- NbSi (F-43m): optB88-vdW theoretical electronic band gap 0.0 eV
- Cu₃RuCa₂O₆ (C2/m): HSE theoretical electronic band gap 1.1 eV
- CdGa4As4Se (Cm): HSE theoretical electronic band gap 1.1 eV
- V2Pt3S4Se6 (P3m1): PBEsol+DMFT theoretical electronic band gap 0.0 eV
- Ta₂Sn₂O₇ (C2/m): HSE theoretical electronic band gap 2.6 eV
- TeS (P1), pressure: 1.5 GPa: GGA-PBEsol theoretical electronic band gap 0.4 eV
- MgMnO2 (P21/m): HSEsol theoretical electronic band gap 3.7 eV
- ordered PtGe₀.₅Sn₀.₅ (Pmma): HSE theoretical electronic band gap 0.0 eV
- CdClI (C2/m): HSE06+D3(BJ) theoretical electronic band gap 3.5 eV
- BiHg₃I₃ (Pm), -4.5% axial strain in the [010] direction: WC theoretical electronic band gap 0.0 eV
- Al₃CuTi₂ (P6₃/mmc), shear strain of +2.4% between the [11-20] and [0001] directions: HSE theoretical electronic band gap 0.0 eV
- Al₂NaS₃I (Cm): LDA theoretical electronic band gap 2.2 eV